Simulation summary

- Si substituting for Ti in a TiN(001)/monoclinic HfO2(010)/TiN(001) stack, in the electrode's outer plane at interface 1, at a site bonded to 5 N + 1 O, 9.4×10¹³ per cm²: PBEsol (remark: one site in one model; not checked against measurements) formation energy at the electrode's Fermi level (against Si and hcp Ti) 3.34 eV